| crystal | system | functional | remark | result |
|---|---|---|---|---|
| gas-phase reaction AlCl3(thf) → AlCl3 + THF | thf: tetrahydrofuran | r2SCAN-D4//PBE0-D3(BJ) | this method missed its lab check | reaction enthalpy for bond cleavage at 298 K 153.1 kJ/mol |
| gas-phase reaction ZrCl3(OPh) → ZrCl3 + OPh | - | ωB97M-V//PBE0-D3(BJ) | not checked against measurements | reaction enthalpy for bond cleavage at 298 K 407.4 kJ/mol; free energy change ΔG for the reaction at 298 K, 1 bar 360 kJ/mol; free energy change ΔG for the reaction at 500 K, 1 bar 325 kJ/mol; free energy change ΔG for the reaction at 700 K, 1 bar 290 kJ/mol |